Computed values

reduced-density amorphous InGaZnO4 (ρ = 4.75 g cm⁻³), In atom (bonded to 5 O; 3.85 Å from the defect) at interstitial H (charge -1; as H on metal; nearest metals Ga at 1.7 Å, Zn at 1.7 Å, Zn at 3.4 Å, In at 3.6 Å and Zn at 3.6 Å) / r2SCAN (remark: such values missed their lab check, which had only other elements; a learned potential made the glass; usually not the lowest form at this charge) / ¹¹⁵In quadrupolar coupling constant C_Q: 172 MHz / η_Q: 0.62
amorphous InGaZnO_x (In/Ga/Zn molar ratio 3/1/1), In atom (bonded to 6 O at 2.12 to 2.28 Å), defect-free, quenched sample 4 / LAK on r²SCAN geometries (remark: such values missed their lab check, which had only other elements; a learned potential made the glass) / ¹¹⁵In quadrupolar coupling constant C_Q: 149 MHz
a-In2O3, In atom (neighbours O at 2.02, 2.08, 2.12, 2.20 and 2.24 Å; nearest metal In at 3.22 Å; 2.21 Å from the defect) at an O vacancy (charge +2; the missing O was bonded to 3 In; nearest metals In at 2.2 Å, In at 2.4 Å, In at 2.6 Å, In at 3.2 Å and In at 3.6 Å) / HSE06 on r²SCAN geometries (remark: such values missed their lab check, which had only other elements; a learned potential made the glass) / ¹¹⁵In quadrupolar coupling constant C_Q: -278 MHz / η_Q: 0.60
amorphous InGaZnO_x (In/Ga/Zn molar ratio 2/1/1), In atom (bonded to 5 O; 2.99 Å from the defect) at interstitial H (charge -1; as a hydroxyl; nearest metals Zn at 2.4 Å, Zn at 2.5 Å, In at 2.6 Å, In at 2.8 Å and In at 3.0 Å) / r2SCAN (remark: such values missed their lab check, which had only other elements; a learned potential made the glass; metals trap two of the electrons, and in HSE06 such forms are almost never as stable as charge +1) / ¹¹⁵In quadrupolar coupling constant C_Q: -119 MHz / η_Q: 0.54